DFT results

fresnoite-type Ba2VSi2O8 by r²SCAN+U -> shear elastic modulus 44 GPa, Young's modulus 114 GPa
rhombohedral Sr3(BO3)2 [No. 167] by r²SCAN -> shear elastic modulus 20.4 GPa, Young's modulus 56.2 GPa
cubic La12Ni6Zn [No. 204] by r²SCAN -> shear elastic modulus 13 GPa, Young's modulus 35 GPa
fresnoite-type Rb2V3O8 by r²SCAN+U -> shear elastic modulus 21 GPa, Young's modulus 55 GPa
orthorhombic K2NaGaAs2 [No. 72] by r²SCAN -> shear elastic modulus 15 GPa, Young's modulus 38 GPa
rhombohedral ZnMn3O7·3H2O [No. 148] by r²SCAN+U+rVV10 -> shear elastic modulus 47 GPa, Young's modulus 121 GPa
monoclinic Sc5SbTe5 [No. 12] by r²SCAN -> shear elastic modulus 36 GPa, Young's modulus 90 GPa
orthorhombic NaBaAlH6 [No. 62] by r²SCAN -> shear elastic modulus 22 GPa, Young's modulus 55 GPa
orthorhombic HfCoSi [No. 62] by r²SCAN -> shear elastic modulus 106 GPa, Young's modulus 265 GPa
tetragonal K2NiO2 [No. 139] by r²SCAN+U -> shear elastic modulus 16 GPa, Young's modulus 42 GPa
hexagonal ZnTi4N3 [No. 194] by r²SCAN -> shear elastic modulus 126 GPa, Young's modulus 312 GPa
MgGeN2 [I-42d] by r²SCAN -> shear elastic modulus 87 GPa, Young's modulus 222 GPa